Simulation summary

formula & symmetry & system & theory & result \\
\hline
CaZnSb & P-6m2 & - & r2SCAN meta-GGA & mass per unit volume 5.01 g/cm³; cohesive energy 2.77 eV per atom; electronic density of states at the Fermi level N(EF) 0.095 per eV per atom \\
Ca3Cu2Be2P4 & P-3m1 & - & HSE06 hybrid DFT & calculated minimum direct band gap 1.44 eV; mass per unit volume 3.34 g/cm³; decomposition energy (negative if stable) 35 meV/atom \\
kalsilite-type KFeSiO4 & - & bands: r2scan & r2SCAN meta-GGA & energy width W of the d bands nearest the Fermi level 1.80 eV; maximum hopping amplitude t_max of the frontier d bands 0.124 eV; energy spread of the frontier d-orbital levels 1.30 eV \\
HfFe4Si3 & R-3m & - & GGA-PBE & magnetic moment 0.00 μ_B/atom \\
hematophanite (Pb4Fe3O8Cl) & - & - & r2SCAN+U & calculated minimum direct band gap 2.42 eV \\
CoICl & Cc & - & r2SCAN+rVV10 & magnetic moment 0.00 μ_B/atom \\
Eu2PtSbCl & R3m & - & r2SCAN meta-GGA & highest magnetic moment on any atom 6.90 μB; saturation magnetization 1.21 T; magnitude of the spin polarisation of the Fermi-level density of states 75 %; energy advantage of parallel spin alignment over the best alternative arrangement 11 meV per magnetic atom \\
Na3NbSe4 & P-43m & - & GGA-PBE & mass per unit volume 2.14 g/cm³; cohesive energy 3.56 eV per atom \\